Simulation summary

At the MACE-MPA-0 (machine-learned potential) level, MnCo2Al in Fm-3m (+0.8% biaxial strain in the (001) plane) shows a softest optical mode frequency at q = 0 (negative if unstable) of 216.3 1/cm.
According to PBEsol, NiTeSe in Pmn21 has a softest optical mode frequency at q = 0 (negative if unstable) of 67.69 1/cm, a dimensionless electron–phonon coupling λ<sub>el</sub>-ph of 0.446 and an electron mean free path λ (300 K) of 5.009 nm.
At the HSE06 level, HfRu3B in Pm-3m shows a softest optical mode frequency at q = 0 (negative if unstable) of 133.0 1/cm.
According to r²SCAN, LuScGe2O7 in C2 has a softest optical mode frequency at q = 0 (negative if unstable) of 82.22 1/cm, an average high-frequency dielectric constant of 3.480 and a long-wavelength index of refraction (isotropic average) of 1.865.